Simulation summary

| formula | space group | case | method | remark | result |
|---|---|---|---|---|---|
| O vacancy with added H near the amorphous Al2O3/amorphous SiO2 interface | - | at a depth of 0.5 Å in amorphous SiO2 from interface 1 | TASK | one site in one model; a metastable level in HSE06; the defect moves or rebonds away from this site; includes a wider rearrangement of the stack; the same calculation in HSE06 missed its lab check | 0/-1 CTL referenced to the VBM of amorphous Al2O3 3.23 eV |
| DB_In (back bonds to 2 P + 1 O) near the Al2O3/InP interface on the In-terminated (001) face of InP | - | 0.4 Å into the InP from interface 2, the lower cation-terminated (001) face of InP against Al2O3, total charge 0, reaction: In-H + H′2 → In-H′ + HH′ | hybrid DFT (HSE06) | one path at one site in one model; not checked against measurements | forward energy barrier 0.69 eV |
| Ru | P63/mmc | Mg_Ru-O_i pair, supercell of 96 sites, pair distance 3.11 Å, 2 shared host neighbours, O with 4 neighbouring Ru | DFT (r2SCAN) | not checked against measurements | E_b (positive if bound) 0.170 eV |
| cleavage of the W–O bond by aqueous HF2⁻ in the WO2(OH)-OWO2OH cluster model of WO3 | - | explicit solvation by 2 further H2O, 1 mol dm⁻³ etchant, mechanism in which the metal first coordinates the new ligand | r2SCAN-D4/SMD//B3LYP-D4 | this method missed its lab check; rough, as its top isn't a saddle; the metal has fewer neighbors than in many solids, so may react far more easily than its film; the metal may hold too few waters; ωB97M-V's barriers on metals are below measured ones; forms with a further bridge, which can be much lower, were left out | largest free energy barrier at 25 °C measured from the reactants or any preceding minimum 39.2 kJ/mol; decadic logarithm of the Eyring–Polanyi rate per bond in s⁻¹ at 25 °C with etchant at 1 mol dm⁻³ 5.9 |
| wurtzite GaN | P63mc | F–H defect pair (F_i–H_i), spin magnetic moments of 1 and 0 μB in charge states +1 and 0, respectively, metastable in charge state 0 | hybrid DFT (HSE06) | the same atoms are lower as another defect | configuration-coordinate difference ΔQ between the q = +1 and q = 0 equilibrium geometries 5.24 amu^½ Å; ΔR_max between charge states +1 and 0 0.57 Å |
| 4H-SiC | P63mc | Cl on C's site next to N on C's site, 4H polytype, charge -1, spin 1/2, on the hexagonal site of C and the hexagonal site of C, about C1 symmetry, nucleus: Si with 4 C at 1.88 to 1.89 Å, 2.68 Å from the atom with the most spin | PBEsol on HSE06 geometries | - | ∫(ρ↑ − ρ↓) dV over the atom's Voronoi cell 0.054 electrons |
| monoclinic HfO2 | P21/c | N–Li defect pair (N_O–Li_i), charge -1, spin 1/2, on the O site with 4 Hf at a mean 2.20 Å, about C1 symmetry, nucleus: Li with 3 O at 1.81 to 2.03 Å, 1 N at 2.04 Å and 6 Hf at 2.51 to 2.81 Å, part of the defect, 2.8 Å from the atom with the most spin | PBEsol on HSE06 geometries | this charge is never the stable one | isotropic hyperfine constant a(⁷Li) 34.6 MHz; lithium-7 axial hyperfine parameter (A∥ − a_iso)/2 2.78 MHz; nuclear quadrupole coupling constant of lithium-7 -0.11 MHz; ∫(ρ↑ − ρ↓) dV over the atom's Voronoi cell 0.132 electrons |
| amorphous In-Ga-Zn oxide (In:Ga:Zn = 4:1:1) | - | Zn atom (neighbours O at 1.91, 2.02, 2.16 and 2.16 Å; H at 1.73 Å; nearest metal In at 2.98 Å; 1.73 Å from the defect) at an O vacancy with one H 3.6 Å away (charge -1; as H on metal; the missing O was bonded to 2 In, 1 Ga and 1 Zn; the metals nearest to the vacant site are Zn at 1.8 Å, In at 1.8 Å, Zn at 2.5 Å, In at 2.7 Å and In at 3.5 Å) | DFT (r2SCAN) | such values missed their lab check; a learned potential made the glass; it may ionize in a larger cell; metals trap two of the electrons, and in HSE06 such forms are almost never as stable as charge +1; the sign means little, as η is near 1 | QCC C_Q for Zn-67 19.1 MHz; EFG asymmetry parameter η 0.89 |